With DFT-HSE06, we obtain for tetragonal manganese copper sulfide (MnCu4S5) [I-4] (+2% isotropic strain within the (001) plane) a net spin moment of 0.10 μB/atom. With TASK, we obtain for monoclinic Eu-Ni-In compound EuNi2In2 [C2/m] a net spin moment of 1.41 μB/atom.